Calculated properties

formula; symmetry; system; functional; result
monoclinic CuMnSeTe; Cm; neutral vacancy on the selenium sublattice (V(Se)), 32-atom cell; HSE06; "N(E) within ~0.4 eV of EF 0.384 states/eV per atom; spin polarization ratio near the Fermi energy 2.07 %; total magnetization of the cell 0.429 μB; maximum site-projected spin moment 4.538 μB"
trigonal tantalum disilicide; P3₂12; iridium substituting for silicon (Ir(Si)), 1 in 18; HISS; N(E) within ~0.4 eV of EF 0.262 states/eV per atom